{"compound": "orthorhombic strontium zirconium oxide", "space_group": "Pnma, orthorhombic", "method": "r2SCAN+rVV10", "elongation of the crystal's equilibrium form": 1.01, "flatness of the equilibrium crystal shape": 1, "fraction of the Wulff shape covered by the predominant {hkl} family [%]": 39, "average surface energy of the equilibrium crystal shape [J m⁻²]": 1.50, "ΔEf (5 nm particle) [eV atom⁻¹]": -3.490, "sphericity of the equilibrium crystal shape": 0.94}
{"compound": "alpha-ZrPt", "method": "DFT (r2SCAN)", "magnetic moment per atom [μB/atom]": 0.00}
{"compound": "Pd₁₂PbBi₃", "space_group": "Pmm2, orthorhombic", "system": "Hᵢ", "method": "DFT (r2SCAN)", "H binding energy (one added atom) [eV]": -0.14, "volume occupied by a single inserted H atom [Å^3]": 5.0, "change in total magnetization of the cell upon insertion of one H atom [Bohr magnetons]": 0.00}
{"compound": "Mg₂CdO₃", "space_group": "Cmc2₁, orthorhombic", "method": "hybrid DFT (HSE06)", "volume per atom [Å³/atom]": 13.1}